DFT results

Compound	Space group	Theory	Remark	Result	measured
cubic Lu3MgN	Pm-3m	DFT-r2SCAN	-	volume per atom 21.1 Å^3/atom	-
cubic AsTeBr	F-43m	r2SCAN+rVV10	-	ρ 5.28 g cm⁻³; E_hull (compound itself excluded from the hull) 41 meV atom⁻¹; cohesive energy (E_coh) 2.56 eV atom⁻¹	-
rutile SnO2	P42/mnm	r2SCAN+rVV10	-	E_f -1.95 eV atom⁻¹	formation enthalpy = -138.8 kcal/mol (rutile)
triclinic Cu2Au2TiO4	P-1	r2SCAN+U	-	E_f -1.38 eV atom⁻¹	-
tetragonal Sc29Ta8Ag38Al5	P4/mmm	DFT-r2SCAN	-	ρ 7.65 g cm⁻³; E_hull (compound itself excluded from the hull) 18 meV atom⁻¹; cohesive energy (E_coh) 4.11 eV atom⁻¹; density of states at the Fermi level 0.55 per eV per atom	-
tetragonal Mn5Ga2	I4/mmm	DFT-PBEsol	-	maximum local magnetic moment 1.96 μB; saturation magnetic polarisation Js 0.00 T; abs(P(EF)) 0.00 %	Mn2.5Ga (alloy, D0_22, I4/mmm): saturation magnetisation = 0.314 T (film, 300 K, on Cr (001))
Li2Ca2NdYF12	C2	r2SCAN0	4f levels left out	computed bandgap 10.59 eV	-
Ti2VMn2C2	I4/mmm	DFT-r2SCAN	-	B0 144 GPa	-
In2WO5	P21/c	DFT-r2SCAN	-	ρ 7.30 g cm⁻³; cohesive energy (E_coh) 5.28 eV atom⁻¹	-
Ca5NiPd2N2	P4/mmm	DFT-r2SCAN	the magnetic order is undecided	maximum local magnetic moment 0.67 μB; saturation magnetic polarisation Js 0.00 T; abs(P(EF)) 0.00 %; energy of the lowest non-ferromagnetic order relative to the ferromagnetic state -1 meV per magnetic atom	-
rhombohedral In(NH3)F3	R3c	DFT-r2SCAN	-	computed minimum direct energy gap 4.16 eV	-
orthorhombic Na2FeN2	Ibam	DFT-PBEsol	-	B0 72 GPa	-